the reaction Ni(CH3C(CH2)CH3)(tmeda)Cl* → Ni(tmeda)Cl* + CH3C(CH2)CH3* on Al-terminated NiAl(100), tmeda: tetramethylethylenediamine; harmonic transition-state theory on optB88-vdW//rev-vdW-DF2 (remark: the same calculation in rev-vdW-DF2 missed its lab check on barriers; no saddle, as the path falls straight to the products; a reactant or product has no intact minimum); log10 of the backward rate constant in s⁻¹ (300 °C, per site at unit coverages): -5.5
elementary step cyclo[CH₂CH₂CH₂CH₂CH₂]* → cyclo[CH₂CH₂CH₂CH₂CH]* + H* on the Co/Si-terminated CoSi₂(110) surface; harmonic transition-state theory on RPBE//rev-vdW-DF2; log10 of the backward rate constant in s⁻¹ (300 °C, per site at unit coverages): 7.1; log10 of the reaction probability per collision from the gas (300 °C): -15.5
the reaction HCOOH* → CHOH* + O* on Ru(0001) precovered with 1.3 chd per nm², 1.59 nm² cell, chd: 1,3-cyclohexadiene; harmonic transition-state theory on optB88-vdW//rev-vdW-DF2 (remark: the same calculation in rev-vdW-DF2 missed its lab check on clean surfaces' barriers; an adsorbed state may be short-lived; the search may have missed a lower arrangement of the layer); log10 of the backward rate constant in s⁻¹ (300 °C, per site at unit coverages): 2.3
reaction Si2H6* → 2 SiH3* on Si-terminated PtSi(011) (axes b < a < c) precovered with 5.1 F per nm², 1.58 nm² of surface per periodic cell; harmonic transition-state theory on optB88-vdW//rev-vdW-DF2 (remark: the same calculation in rev-vdW-DF2 missed its lab check on clean surfaces' barriers; only an estimate, as no saddle converged); log10 of the backward rate constant in s⁻¹ (300 °C, per site at unit coverages): -7.1; log10 of the reaction probability per collision from the gas (300 °C, if the layer doesn't block it): -17.0
loss of one H atom from adsorbed Si₂H₆ to the Rh(211) surface, leaving SiH₃SiH₂* and H*, at a chlorine precoverage of 5.6 atoms per nm², 1.07 nm² of surface per periodic cell; harmonic transition-state theory on optB88-vdW//rev-vdW-DF2 (remark: the same calculation in rev-vdW-DF2 missed its lab check on clean surfaces' barriers; a bond is so stretched that an adsorbate may be little more than its pieces; an adsorbed state may be short-lived; the saddle has no imaginary mode on a rigid slab; the saddle is mainly another motion than the bond's breaking); log10 of the backward rate constant in s⁻¹ (300 °C, per site at unit coverages): -2.6
dissociation of adsorbed O₃ into adsorbed O₂ and O on Ni(111); harmonic transition-state theory on RPBE//rev-vdW-DF2 (remark: it probably has a faster way to split; no saddle, as the path falls straight to the products; further bonds break past the saddle); log10 of the backward rate constant in s⁻¹ (300 °C, per site at unit coverages): -7.6
SiH₂SiH₂* → 2 SiH₂* on Si-terminated Mo₃Si(110) with 5.9 nm⁻² of preadsorbed O, 1.35 nm² of surface per periodic cell; harmonic transition-state theory on optB88-vdW//rev-vdW-DF2 (remark: the same calculation in rev-vdW-DF2 missed its lab check on clean surfaces' barriers; the layer rearranges into a higher form than its reference, and a lower one may exist; the saddle has no imaginary mode on a rigid slab); log10 of the backward rate constant in s⁻¹ (300 °C, per site at unit coverages): 8.6
reaction Ir(EtCp)(chd)* + O* → Ir(chd)* + cyclo[C(CH2CH3)(O)CHCHCHCH]* on Ir(100), chd: 1,3-cyclohexadiene; harmonic transition-state theory on RPBE//rev-vdW-DF2 (remark: DFT didn't follow the whole path); log10 of the backward rate constant in s⁻¹ (300 °C, per site at unit coverages): -15.7
SiH₃CH₃* dissociation to SiH₂CH₃* and H* on the Ni/Si-terminated NiSi(111) surface with 2.6 preadsorbed Si atoms per nm², 1.16 nm² of surface per periodic cell; harmonic transition-state theory on RPBE//rev-vdW-DF2; log10 of the backward rate constant in s⁻¹ (300 °C, per site at unit coverages): 1.3; log10 of the reaction probability per collision from the gas (300 °C): -9.8
breakdown of Ru(C₂H₅)F₄ already adsorbed on Al/Ru-terminated RuAl(110) into RuF₄* and C₂H₅*; harmonic transition-state theory on r2SCAN+rVV10//rev-vdW-DF2 (remark: the same calculation in rev-vdW-DF2 missed its lab check on barriers; the energy of spin polarization is rev-vdW-DF2's; only an estimate, as no saddle converged; the slab's lower magnetic state isn't used); log10 of the backward rate constant in s⁻¹ (300 °C, per site at unit coverages): -2.2
reaction MoH2(NH3)Cp2* → MoH2Cp2* + NH3* on Mo/N-terminated β-Mo2N(001); harmonic transition-state theory on RPBE//rev-vdW-DF2 (remark: an adsorbate's ring lies on the surface, and has nearly left its metal; the program warned about an electronic state; the barrier may be far too high, as the path may not begin at the reactant's lowest pose); log10 of the backward rate constant in s⁻¹ (300 °C, per site at unit coverages): -3.2
the reaction AlH2(Cp)* → AlH(Cp)* + H* on Al-terminated Ni2Al3(10-11); harmonic transition-state theory on r2SCAN+rVV10//rev-vdW-DF2 (remark: the same calculation in rev-vdW-DF2 missed its lab check on barriers); log10 of the backward rate constant in s⁻¹ (300 °C, per site at unit coverages): 8.2; log10 of the reaction probability per collision from the gas (300 °C): 0.0
reaction HI* → H* + I* on Ru/Si-terminated CsCl-type RuSi(110) precovered with 5.1 I per nm², 0.97 nm² of surface per periodic cell; harmonic transition-state theory on rev-vdW-DF2 (remark: this method missed its lab check on clean surfaces' barriers; the layer rearranges into a higher form than its reference, and a lower one may exist); log10 of the backward rate constant in s⁻¹ (300 °C, per site at unit coverages): 9.2
loss of one H atom from adsorbed CH₃CH₂OH to the Mo(110) surface, leaving CH₂CH₂OH* and H*, at a chlorine precoverage of 8.9 atoms per nm², 1.12 nm² of surface per periodic cell; harmonic transition-state theory on RPBE//rev-vdW-DF2 (remark: the layer rearranges into a higher form than its reference, and a lower one may exist); log10 of the backward rate constant in s⁻¹ (300 °C, per site at unit coverages): 11.4; log10 of the reaction probability per collision from the gas (300 °C, if the layer doesn't block it): -28.3
HCl(ad) → Cl(ad) + H(ad) on the Si-terminated NbSi₂(10-12) slab pre-dosed with 13.7 O per nm², 1.53 nm² of surface per periodic cell; harmonic transition-state theory on rev-vdW-DF2 (remark: this method missed its lab check on clean surfaces' barriers; the surface itself rearranges; the layer rearranges into a lower form than its reference; the layer has a lower arrangement that the search missed; counts from the reactant's rearranged layer; the top may be too high, as its layer is in a higher form than the reactant's; may include a further rebuilding of the surface; a lower path, on which other bonds change too, may exist; no saddle, as the path falls straight to the products); log10 of the backward rate constant in s⁻¹ (300 °C, per site at unit coverages): -6.6
reaction HCl* → Cl* + H* on Si/Ti-terminated C54-TiSi2(131) (axes a < b < c); harmonic transition-state theory on rev-vdW-DF2 (remark: this method missed its lab check on barriers; no saddle, as the path falls straight to the products; a reactant or product has no intact minimum); log10 of the backward rate constant in s⁻¹ (300 °C, per site at unit coverages): -4.4